HSEsol predicts that LaTaO4 (lanthanum orthotantalate) in Pna2_1, orthorhombic has a net magnetic moment μ of 0.0 μB/atom.